| Crystal | Space group | Case | Functional | Remark | Result |
|---|---|---|---|---|---|
| gas-phase dissociation 1-C4F8 → CF3CFCFCF2 + F | - | parent molecule: octafluoro-1-butene | r2SCAN-D4//ωB97X-D3(BJ) | not checked against measurements | bond cleavage energy at 0 K 4.29 eV |
| the gas-phase dissociative ionization e⁻ + Ru(allyl)Cl(CO)2 → Ru(allyl)Cl(CO) + CO⁺ + 2 e⁻ | - | - | B2GP-PLYP-D3(BJ)//ωB97X-D3(BJ) | not checked against measurements | thermochemical threshold Eth(0 K) 15.24 eV |
| H2Se adsorbate on the (101) surface of α-cristobalite SiO2 with a single silanol coverage of 4.9 per nm² | - | adsorbed without dissociation, 0.61/nm² | r2SCAN+rVV10 | - | total Bader charge summed over the adsorbate atoms, net of nuclear charge 0.05 e; vacuum level shift ΔE_vac due to adsorption -0.02 eV |
| surface-hydroxylated α-Al2O3(0001) with bridge-bonded OH at an areal density of 15.3 nm⁻² | - | band of the bend of OH bonded to two Al (the 3rd highest in wavenumber of 4 such; 2 modes per cell) at the reacting site after the step O-H* + Hf(MeCp)2Me(OMe) → O-Hf(MeCp)2(OMe)* + CH4, in-plane cell area of 1.4 nm² | r2SCAN+rVV10 | not checked against measurements; the product may have lower forms; less sure, as it couples to atoms that were held | infrared band strength per cell for out-of-plane polarisation 26 km/mol |
| the gas-phase dissociation SnMe3(OPh)⁻ → SnMe2(OPh) + CH3⁻ | - | - | ωB97M-V//ωB97X-D3(BJ) | not checked against measurements | energy change on dissociation at 0 K 3.02 eV |
| gaseous Rh(CO)3(NO) | - | name: tricarbonyl(nitrosyl)rhodium | PBE0-D3(BJ)//ωB97X-D3(BJ) | not checked against measurements | adiabatic ionisation energy 7.69 eV; EA_v 0.63 eV; VDE (anion) 2.38 eV |
| F/Ir(111) with 15.7 F atoms nm⁻² adsorbed on the originally clean surface | - | reaction HF(g) → F(surface) + 1/2 H2(g), surface area of 0.76 nm² per cell | rev-vdW-DF2//r2SCAN+rVV10 | r2SCAN+rVV10 missed its lab check | integral reaction energy at this coverage, averaged from zero coverage 0.31 eV |
| the reaction CNH* → NH* + C* on Ni/Si-terminated NiSi(010) (axes b < a < c) | - | - | harmonic transition-state theory on optB88-vdW//rev-vdW-DF2 | the same calculation in rev-vdW-DF2 missed its lab check on barriers | log10 kf(200 °C) in s⁻¹ 1.7; log10 kf(300 °C) in s⁻¹ 3.7; log10 kf(400 °C) in s⁻¹ 5.1; log10 of the reverse rate coefficient in s⁻¹ per surface site at 300 °C, for unit coverages of the reacting species -3.4 |
| hcp Ru(0001) / C40 NbSi2(0001) junction | - | bottom → top, 3:1 surface cells, ε_max = 1.2%, close-packed rows ∥ | r²SCAN | an idealized interface; a lower structure may exist | net Bader charge per unit area of the lower Ru -4.3 e/nm²; net Bader charge per area of the upper NbSi2 4.3 e/nm² |
| pseudomorphic Au on Pt(100) | - | - | rev-vdW-DF2 | the same calculation in r2SCAN+rVV10 missed its lab check on wetting | energy per atom to add ML 1, referenced to strain-free bulk metal (negative if wetting) -0.41 eV; energy per atom to add ML 2, referenced to strain-free bulk metal -0.04 eV; energy per atom to add ML 3, referenced to strain-free bulk metal 0.00 eV; formation energy of the first monolayer per unit area, from the bulk metal and the bare substrate -0.84 J/m²; first-layer binding energy per atom with respect to isolated gas-phase atoms (positive if bound) 3.78 eV; energy per atom for the first ML to go subsurface, under the outermost substrate layer 0.60 eV |
| O interstitial in an amorphous In-Ga mixed oxide (In:Ga = 1:5 by moles of metal) | - | peroxide dumbbell when relaxed at charge 0, O–Ga 1.97/2.01 Å at one end, O–Ga 1.95 Å and O–In 2.23 Å at the other | r²SCAN | a learned potential made the glass; not checked against measurements, and a related check on crystals missed; a single hole may be bound too weakly; one site in one model | Ec − ε(-/0) 0.48 eV; Ec − ε(2-/-) 1.29 eV; ε(-/0) − Ev 1.60 eV; ε(2-/-) − Ev 0.80 eV |
| amorphous indium gallium zinc oxide with an atomic ratio of In:Ga:Zn = 1:1:4 | - | Zn atom (bonded to 3 O; to 4 O without the defect; 1.91 Å from the defect) at an O vacancy (charge 0; the missing O was bonded to 4 Zn; nearest metals Zn at 1.5 Å, Zn at 1.8 Å, Zn at 1.9 Å, Zn at 2.8 Å and Zn at 3.3 Å) | HSE06 on r2SCAN geometries | such values missed their lab check; a learned potential made the glass | C_Q (e²qQ/h) of ⁶⁷Zn 17.1 MHz |
| initially clean buckled-dimer Si(100)-p(2×2) with 10.2 Cl atoms added per nm² | - | one impact of a neutral 25 eV Ar atom, incident along the normal, aimed at a point 0.1 Å from the highest atom, which is Cl, on a line that passes 0.10 Å from Cl 1.0 Å above the top and 1.68 Å from Si at the top, slab at 0 K, depths below the host's highest atom, negative above it | r2SCAN molecular dynamics | one trajectory, not a mean | projectile nearest-neighbour distance after 86.1 fs 3.15 angstrom; projectile nearest-neighbour distance after 127 fs 3.50 angstrom; projectile nearest-neighbour distance after 211 fs 3.80 angstrom; projectile nearest-neighbour distance after 295 fs 3.46 angstrom; projectile nearest-neighbour distance after 337 fs 3.29 angstrom; projectile nearest-neighbour distance after 421 fs 3.93 angstrom |
| isolated neutral He–Pd atom pair | - | ΔE = E_pair − ΣE_atom, lowest electronic state identified | scalar-relativistic r2SCAN | not checked against measurements | potential energy of interaction with the atoms 0.7 Å apart 65.11 eV; potential energy of interaction with the atoms 0.8 Å apart 38.85 eV; potential energy of interaction with the atoms 0.9 Å apart 23.38 eV; potential energy of interaction with the atoms 1 Å apart 13.99 eV; potential energy of interaction with the atoms 1.1 Å apart 8.249 eV; potential energy of interaction with the atoms 1.2 Å apart 4.763 eV |
| gaseous InMe(NHMe)⁺ | - | singlet, cation of: methyl(methylamido)indium | ωB97X-D3(BJ) | - | vibrational zero-point energy 2.457 eV |
| isolated neutral Be–V atom pair | - | lowest state found, V(r)/(Z_1Z_2e²/4πε_0r) | scalar-relativistic r2SCAN | not checked against measurements; r2SCAN's free V atom has a configuration that isn't the lowest in CCSD(T) | screening function at an interatomic distance of 0.6 Å 0.0654; screening function at an interatomic distance of 0.7 Å 0.0457; screening function at an interatomic distance of 0.8 Å 0.0308; screening function at an interatomic distance of 0.9 Å 0.0206; screening function at an interatomic distance of 1 Å 0.0140; screening function at an interatomic distance of 1.1 Å 0.00993 |
| O-terminated TiN(111) (1 ML of O on the sites of the next N layer, with H on one third of the O atoms) | - | C atom (bonded to H and 2 C) of intact adsorbed hexafluoroacetylacetone (enol), coverage 1.08 × 10¹⁴ cm⁻² | r2SCAN ΔSCF on r2SCAN+rVV10 geometries | not checked against measurements; an idealized termination; a bond of the surface opens | core-level C 1s binding-energy shift (relative to C bonded to H and 2 C in gaseous Hhfac, after adding the adsorbate-free surface's work function) -3.49 eV; initial-state part of the C 1s shift (relative to C bonded to H and 2 C in gaseous Hhfac, after adding the adsorbate-free surface's work function) -1.59 eV; final-state (screening) part of the C 1s shift (relative to C bonded to H and 2 C in gaseous Hhfac, after adding the adsorbate-free surface's work function) -1.90 eV |
| monoclinic ZrO2 | P21/c | Ge on Zr's site next to interstitial F, charge -3, atom: Ge with 3 O at 1.94 to 2.03 Å, part of the defect | HSE06 ΔSCF on r2SCAN geometries | such values missed their lab check | Ge 2p core-level binding energy shift relative to substitutional Ge on the Zr site in charge state 0 -2.39 eV |
| Al (single atom) / free-standing pristine 1L 1T-HfSe2 | - | - | HSE06+rVV10 on r2SCAN+rVV10 geometries | not checked against measurements; may not be converged | barrier to cross the sheet from its landing position 2.79 eV |
| the gas-phase ion-pair formation e⁻ + AlH2(OSiMe3) → AlH(OSiMe3)⁺ (rearranged) + H⁻ + e⁻ | - | - | B2GP-PLYP-D3(BJ)//ωB97X-D3(BJ) | not checked against measurements | thermochemical threshold Eth(0 K) 9.48 eV |
| the reaction MoOCl3* → MoOCl2* + Cl* on Mo/N-terminated β-Mo2N(001) | - | - | r2SCAN+rVV10//rev-vdW-DF2 | the same calculation in rev-vdW-DF2 missed its lab check; may include the slab's own magnetism; it probably has a faster way to split | forward barrier Ea,fwd, referenced to the adsorbed reactant 0.22 eV; apparent activation energy relative to the gas-phase reactant -5.86 eV |
| electron-induced heterolysis BH2(OH) → BH2⁺ + OH⁻ in the gas phase | - | - | B2GP-PLYP-D3(BJ)//ωB97X-D3(BJ) | not checked against measurements | thermochemical threshold Eth(0 K) 12.88 eV |
| gaseous TaMeCl4⁻ | - | doublet, anion of: tetrachloro(methyl)tantalum | ωB97X-D3(BJ) | - | vibrational zero-point energy 1.080 eV |
| F-atom loss on electron ionization of gaseous BFI (products: BI⁺ + F + 2 e⁻) | - | - | ωB97M-V//ωB97X-D3(BJ) | not checked against measurements | thermochemical threshold Eth(0 K) 14.89 eV |
| copper dialuminide | No. 140 | silver substituting for copper | RPBE on r2SCAN geometries | not checked against measurements | solution energy of Ag relative to bulk Ag and bulk Cu 0.82 eV |
| In4AsP3 | P-43m | interstitial Al, an ordered alloy | DD-RSH-CAM | a further charge may be stable; a lower state may be missing; this method missed its lab check | highest stable charge state 3 e; q_min (lowest stable charge state) 0.00 e |
| melt-quenched amorphous InGaZnO4 (quench rate 270 K/ps) | - | In atom (bonded to 5 O at 2.08 to 2.29 Å), quenched structure 8, no defects | LAK on r2SCAN geometries | such values missed their lab check, which had only other elements; a learned potential made the glass | ¹¹⁵In NQCC (C_Q) 74 MHz |
| surface pair a-Si3N4 (NH2 at 4.3 nm⁻², NH at 4.3 nm⁻²) versus a-SiO2 (OH at 4.1 nm⁻²) | - | initial uptake of bis(cyclopentadienyl)dimethylhafnium with no inhibitor, at 10 Pa precursor | transition-state theory on HSE06-D3(BJ)//r2SCAN+rVV10 (no better than guessing on published processes) | r2SCAN+rVV10 missed its lab check on sticking probabilities; first steps on ideal surfaces, not a film's selectivity; one patch of a glass that a learned potential made; the slab has a lower form; this approach missed its lab check on selectivity | lg of the rate of uptake on Si3N4 divided by the rate of uptake on SiO2, T = 150 °C -6.6; lg of the rate of uptake on Si3N4 divided by the rate of uptake on SiO2, T = 250 °C -6.7; lg of the rate of uptake on Si3N4 divided by the rate of uptake on SiO2, T = 350 °C -6.6 |
| Mo(N(CH3)2)3 adsorbed on Mo(321) | - | - | rev-vdW-DF2 | - | q_Bader(ads) -0.83 e; adsorption-induced work function shift Δφ for a surface area of 1.67 nm² per adsorbate -0.88 eV; wavenumber of the stiffest harmonic adsorbate mode 3098 cm⁻¹ |
| single Sc adatom on a free-standing pristine 1H-WS2 monolayer | - | - | r2SCAN+rVV10 | this method missed its lab check | maximum binding energy over all sites, relative to the free atom (positive = bound) 1.87 eV; transition-state energy for penetration relative to the free atom 2.01 eV; energy at the most stable site relative to bulk Sc 2.33 eV; transition-state energy of through-layer migration, bulk scandium as reference 6.21 eV |
| bare Ru(0001) | - | C atom (bonded to 3 H and C; one of 2 alike) of intact adsorbed 3-hexyne, coverage 0.99 per nm² | r2SCAN ΔSCF on r2SCAN+rVV10 geometries | its lab check passed, but had no case like this | binding energy Eb of the carbon 1s level with respect to the Fermi energy after calibration to one experimental line 284.41 eV |
| gaseous MeOCH2CH2OMe⁺ | - | doublet, cation of: 1,2-dimethoxyethane | ωB97X-D3(BJ) | - | vibrational zero-point energy 3.841 eV |